Q: What does r2SCAN+rVV10 give for an S atom (bonded to H and C, and to Si of the surface) of intact adsorbed PhSH on dehydrated a-SiO$_2$ surface carrying free OH groups (1.4 per nm²) alongside strained, exposed Si atoms (coverage = 0.69/nm2) (remark: one small patch, and a learned potential made the glass; the surface is metastable, as it has a lower form)?
A: The bonded S–H distance is 1.35 Å, the bonded S–C distance is 1.79 Å, the S–Si(surf) bond length is 2.35 Å and the height relative to the topmost heavy atom of the surface before adsorption is 0.6 Å.

Task: estimate the r2SCAN+rVV10 result for an F atom (in C5HF6O2, which has no bond to the surface; bonded to C; one of 6 alike) of reacted hexafluoroacetylacetone (enol) (split into C5HF6O2 (with no bond to the surface) and H (on O)) on hydroxylated α-Al$_2$O$_3$(0001) surface with 15.3 bridging OH groups per nm² (coverage = 0.73/nm2) (remark: other products may be lower).
Answer: bonded F–C distance 1.34 Å and height relative to the topmost heavy atom of the surface before adsorption 4.7 Å